Simulation summary

| formula | case | functional | remark | result |
|---|---|---|---|---|
| amorphous phase of In-Ga-Zn-O with 1:4:1 cation stoichiometry | O atom (bonded to 3 Ga and 1 Zn; 2.84 Å from the defect) at interstitial H (charge +1; as a hydroxyl; nearest metals Zn at 2.5 Å, Ga at 2.6 Å, In at 2.6 Å, Ga at 2.8 Å and Ga at 2.8 Å) | HSE06 on r2SCAN geometries | such values missed their lab check; a learned potential made the glass; includes a lasting rearrangement of the glass | ¹⁷O QCC (C_Q) 2.11 MHz |
| amorphous In-Zn oxide (In:Zn = 2:1) | O atom (bonded to 2 In and 1 Zn; to 2 In and 2 Zn without the defect; 2.54 Å from the defect) at an O vacancy holding one H (charge +1; as H on metal; the missing O was bonded to 3 In and 1 Zn; nearest metals Zn at 2.0 Å, In at 2.1 Å, In at 2.2 Å, In at 2.8 Å and In at 3.5 Å) | HSE06 on r2SCAN geometries | such values missed their lab check; a learned potential made the glass | ¹⁷O QCC (C_Q) 5.11 MHz |
| non-crystalline Ga-Zn oxide of metal composition Ga:Zn = 1:1 | O atom (bonded to 2 Ga and 1 Zn; 2.57 Å from the defect) at an O vacancy with one H 4.0 Å away (charge -1; as H on metal; the missing O was bonded to 2 Ga and 2 Zn; the metals nearest to the vacant site are Ga at 1.3 Å, Zn at 1.8 Å, Zn at 2.1 Å, Zn at 3.2 Å and Zn at 3.4 Å) | HSE06 on r2SCAN geometries | such values missed their lab check; a learned potential made the glass; metals trap two of the electrons | ¹⁷O QCC (C_Q) 4.48 MHz |
| non-crystalline Ga-Zn oxide of metal composition Ga:Zn = 5:1 | O atom (neighbours Ga at 1.84 Å (which has 4 O), Ga at 1.85 Å (5 O), Ga at 2.02 Å (4 O); 2.54 Å from the defect) at an O vacancy holding two H (charge 0; as two H on metals; the missing O was bonded to 2 Ga and 1 Zn; nearest metals Ga at 1.7 Å, Ga at 1.9 Å, Zn at 2.0 Å, Ga at 3.0 Å and Ga at 3.2 Å) | HSE06 on r2SCAN geometries | such values missed their lab check; a learned potential made the glass | ¹⁷O QCC (C_Q) 5.41 MHz; quadrupolar asymmetry 0.15 |
| amorphous phase of In-Ga-Zn-O with 2:3:1 cation stoichiometry | O atom (bonded to 2 In and 2 Ga; to 1 In and 2 Ga without the defect; 3.95 Å from the defect) at an O vacancy (charge 0; the missing O was bonded to 2 In, 1 Ga and 1 Zn; nearest metals Zn at 1.4 Å, In at 1.8 Å, In at 2.3 Å, Ga at 2.7 Å and Ga at 3.8 Å) | r2SCAN | such values missed their lab check; a learned potential made the glass | ¹⁷O QCC (C_Q) 3.31 MHz; quadrupolar asymmetry 0.64 |
| non-crystalline In-Ga oxide of metal composition In:Ga = 3:1 | O atom (bonded to 2 In and 1 Ga at 1.82 to 2.15 Å), melt-quench model no. 6, without defects | r2SCAN | such values missed their lab check; a learned potential made the glass | ¹⁷O QCC (C_Q) 5.48 MHz; quadrupolar asymmetry 0.46 |
| amorphous In-Ga oxide (In:Ga = 1:1) | O atom (bonded to 1 In and 2 Ga; 2.85 Å from the defect) at an O vacancy holding one H (charge -1; as H on metal; the missing O was bonded to 2 In and 1 Ga; nearest metals Ga at 1.9 Å, In at 2.3 Å, In at 2.5 Å, In at 3.6 Å and Ga at 3.7 Å) | HSE06 on r2SCAN geometries | such values missed their lab check; a learned potential made the glass; it may ionize in a larger cell; metals trap two of the electrons, and in HSE06 such forms are almost never as stable as charge +1 | ¹⁷O QCC (C_Q) 4.31 MHz |
| amorphous phase of In-Ga-Zn-O with 5:1:3 cation stoichiometry | O atom (bonded to 2 In, 1 Ga and 1 Zn at 1.89 to 2.22 Å), melt-quench model no. 6, without defects | HSE06 on r2SCAN geometries | such values missed their lab check; a learned potential made the glass | ¹⁷O QCC (C_Q) 3.82 MHz |
| amorphous Ga2O3 | O atom (bonded to 3 Ga; 3.37 Å from the defect) at an O vacancy with one H 2.1 Å away (charge -1; as H on metal; the missing O was bonded to 3 Ga; the metals nearest to the vacant site are Ga at 1.4 Å, Ga at 1.6 Å, Ga at 2.2 Å, Ga at 3.2 Å and Ga at 3.6 Å) | LAK on r2SCAN geometries | such values missed their lab check; a learned potential made the glass; metals trap two of the electrons | ¹⁷O QCC (C_Q) 5.73 MHz |
| amorphous InGaZnO4 (cooled at 3 K/ps) | O atom (bonded to 1 In and 3 Zn; 3.99 Å from the defect) at an O vacancy holding one H (charge -1; as H on metal; the missing O was bonded to 2 In and 2 Zn; nearest metals In at 1.7 Å, Zn at 1.9 Å, In at 2.1 Å, Zn at 2.4 Å and Ga at 3.4 Å) | r2SCAN | such values missed their lab check; a learned potential made the glass; it may ionize in a larger cell; metals trap two of the electrons, and in HSE06 such forms are almost never as stable as charge +1 | ¹⁷O QCC (C_Q) -2.49 MHz; quadrupolar asymmetry 0.81 |
| amorphous phase of In-Ga-Zn-O with 3:1:1 cation stoichiometry | O atom (bonded to 3 In and 1 Ga; 3.02 Å from the defect) at interstitial H (charge -1; as a hydroxyl; nearest metals Ga at 2.5 Å, In at 2.6 Å, In at 2.6 Å, Ga at 2.6 Å and In at 3.1 Å) | r2SCAN | such values missed their lab check; a learned potential made the glass; metals trap two of the electrons, and in HSE06 such forms are almost never as stable as charge +1; the sign means little, as η is near 1 | ¹⁷O QCC (C_Q) -3.49 MHz; quadrupolar asymmetry 0.91 |
| amorphous phase of In-Ga-Zn-O with 3:2:1 cation stoichiometry | O atom (neighbours Ga at 1.85 Å (which has 4 O), Zn at 1.95 Å (4 O), In at 2.14 Å (6 O); 2.57 Å from the defect) at interstitial H (charge -1; as H on metal; nearest metals In at 1.8 Å, Ga at 2.0 Å, Zn at 2.0 Å, Ga at 2.8 Å and Ga at 3.1 Å) | LAK on r2SCAN geometries | such values missed their lab check; a learned potential made the glass; usually not the lowest form at this charge | ¹⁷O QCC (C_Q) 4.59 MHz; quadrupolar asymmetry 0.23 |
| amorphous In-Ga-Zn oxide (In:Ga:Zn = 1:2:1) | O atom (bonded to 3 Ga; 3.85 Å from the defect) at interstitial H (charge +1; as a hydroxyl; nearest metals Ga at 2.5 Å, Ga at 2.5 Å, Zn at 2.9 Å, In at 3.0 Å and In at 3.9 Å) | r2SCAN | such values missed their lab check; a learned potential made the glass | ¹⁷O QCC (C_Q) 5.74 MHz; quadrupolar asymmetry 0.63 |
| non-crystalline In-Ga oxide of metal composition In:Ga = 1:5 | O atom (bonded to 3 Ga; 3.33 Å from the defect) at an O vacancy (charge +2; the missing O was bonded to 3 Ga; nearest metals Ga at 1.9 Å, Ga at 1.9 Å, Ga at 2.0 Å, Ga at 3.5 Å and Ga at 3.6 Å) | HSE06 on r2SCAN geometries | such values missed their lab check; a learned potential made the glass | ¹⁷O QCC (C_Q) 5.44 MHz |
| amorphous phase of In-Ga-Zn-O with 2:1:3 cation stoichiometry | O atom (bonded to 1 In, 1 Ga and 1 Zn at 1.82 to 2.13 Å), melt-quench model no. 5, without defects | r2SCAN | such values missed their lab check; a learned potential made the glass | ¹⁷O QCC (C_Q) 4.33 MHz; quadrupolar asymmetry 0.63 |
| amorphous phase of In-Ga-Zn-O with 1:1:4 cation stoichiometry | O atom (bonded to 4 Zn at 1.90 to 2.09 Å), melt-quench model no. 5, without defects | HSE06 on r2SCAN geometries | such values missed their lab check; a learned potential made the glass | ¹⁷O QCC (C_Q) -2.33 MHz |
| amorphous phase of In-Ga-Zn-O with 1:1:2 cation stoichiometry | O atom (bonded to 1 In, 1 Ga and 1 Zn; 2.97 Å from the defect) at an O vacancy holding two H (charge 0; as two H on metals; the missing O was bonded to 1 In, 1 Ga and 2 Zn; nearest metals In at 2.1 Å, Zn at 2.1 Å, Zn at 2.1 Å, Ga at 2.5 Å and Zn at 3.4 Å) | HSE06 on r2SCAN geometries | such values missed their lab check; a learned potential made the glass | ¹⁷O QCC (C_Q) 6.23 MHz |
| amorphous form of In2O3 | O atom (bonded to 4 In; 1.74 Å from the defect) at interstitial H (charge +1; as a hydroxyl; nearest metals In at 2.6 Å, In at 2.6 Å, In at 2.6 Å, In at 2.7 Å and In at 2.8 Å) | LAK on r2SCAN geometries | such values missed their lab check; a learned potential made the glass | ¹⁷O QCC (C_Q) 2.74 MHz |
| non-crystalline In-Ga oxide of metal composition In:Ga = 2:1 | O atom (bonded to 2 In and 2 Ga; to 1 In and 2 Ga without the defect; 2.36 Å from the defect) at an O vacancy holding one H (charge -1; as H on metal; the missing O was bonded to 3 In and 1 Ga; nearest metals In at 1.9 Å, Ga at 2.1 Å, In at 2.1 Å, In at 2.6 Å and In at 3.3 Å) | HSE06 on r2SCAN geometries | such values missed their lab check; a learned potential made the glass; the structure isn't a minimum in HSE06; it may ionize in a larger cell; metals trap two of the electrons, and in HSE06 such forms are almost never as stable as charge +1 | ¹⁷O QCC (C_Q) 1.94 MHz |
| amorphous In-Zn oxide (In:Zn = 1:1) | O atom (bonded to 3 In and 1 Zn; 3.11 Å from the defect) at an O vacancy with one H 2.2 Å away (charge -1; as H on metal; the missing O was bonded to 2 In and 1 Zn; the metals nearest to the vacant site are Zn at 1.7 Å, In at 1.7 Å, In at 1.9 Å, Zn at 3.1 Å and Zn at 3.5 Å) | r2SCAN | such values missed their lab check; a learned potential made the glass; it may ionize in a larger cell; metals trap two of the electrons, and in HSE06 such forms are almost never as stable as charge +1 | ¹⁷O QCC (C_Q) -2.00 MHz; quadrupolar asymmetry 0.69 |
| amorphous phase of In-Ga-Zn-O with 2:1:2 cation stoichiometry | O atom (bonded to 1 In, 1 Ga and 1 Zn; 3.59 Å from the defect) at interstitial H (charge +1; as a hydroxyl; nearest metals In at 2.6 Å, In at 2.7 Å, Ga at 2.7 Å, In at 2.8 Å and In at 3.0 Å) | r2SCAN | such values missed their lab check; a learned potential made the glass | ¹⁷O QCC (C_Q) 5.96 MHz; quadrupolar asymmetry 0.71 |
| amorphous phase of In-Ga-Zn-O with 4:1:1 cation stoichiometry | O atom (bonded to 2 In, 1 Ga and 1 Zn; 3.03 Å from the defect) at interstitial H (charge -1; as H on metal; nearest metals In at 1.8 Å, In at 2.1 Å, Zn at 3.0 Å, In at 3.1 Å and In at 3.4 Å) | LAK on r2SCAN geometries | such values missed their lab check; a learned potential made the glass; usually not the lowest form at this charge | ¹⁷O QCC (C_Q) 3.39 MHz |
| non-crystalline Ga-Zn oxide of metal composition Ga:Zn = 1:5 | O atom (bonded to 4 Zn; 3.71 Å from the defect) at interstitial H (charge +1; as a hydroxyl; nearest metals Zn at 2.5 Å, Zn at 2.6 Å, Zn at 2.6 Å, Zn at 2.7 Å and Zn at 2.7 Å) | LAK on r2SCAN geometries | such values missed their lab check; a learned potential made the glass; includes a lasting rearrangement of the glass; the sign means little, as η is near 1 | ¹⁷O QCC (C_Q) 1.38 MHz |
| amorphous phase of In-Ga-Zn-O with 10:1:1 cation stoichiometry | O atom (bonded to 3 In; 3.51 Å from the defect) at an O vacancy holding two H (charge 0; as two H on metals; the missing O was bonded to 2 In and 1 Ga; nearest metals In at 1.8 Å, In at 2.1 Å, Ga at 2.9 Å, In at 3.2 Å and In at 3.5 Å) | HSE06 on r2SCAN geometries | such values missed their lab check; a learned potential made the glass | ¹⁷O QCC (C_Q) 5.14 MHz |